Simulation summary

Formula & Space group & Functional & Result \\
\hline
magnesium zinc oxide (Mg$_{3}$ZnO$_{4}$) & #221 & DFT (PBEsol) & Voigt–Reuss–Hill shear modulus 111.4 GPa; aggregate Young's modulus Y (VRH) 273.8 GPa; elastic modulus C$_{11}$ 288.6 GPa; elastic modulus C$_{12}$ 107.9 GPa; elastic modulus C$_{44}$ 128.2 GPa \\
PtS$_{2}$ (platinum disulfide) & #164 & PBE+D3(BJ) & Voigt–Reuss–Hill shear modulus 49.32 GPa; aggregate Young's modulus Y (VRH) 116.7 GPa; elastic modulus C$_{11}$ 231.3 GPa; elastic modulus C$_{12}$ 65.22 GPa; elastic modulus C$_{13}$ 31.72 GPa; elastic modulus C$_{33}$ 38.69 GPa \\